Computed values

N-site-doped AlN (P63mc, [As]/([As]+[N]) = 2.78%, N_As = 1.3×10²¹ cm⁻³) (regularly spaced neutral dopants, constrained to the pristine r2SCAN cell, no SO coupling) was studied in HSE06 on r²SCAN geometries (remark: not checked against measurements; the valence band edge is ill-defined), where its computed band centre of the As p gap band above the VBM equals 0.89 eV, its computed lower edge of the As p gap level relative to the VBM equals 0.59 eV, its computed upper bound of the As p-derived gap state, referenced to the valence band edge equals 1.19 eV, its in-gap As p-level filling equals 100 % and its share on As of the As p level in the gap equals 39 %.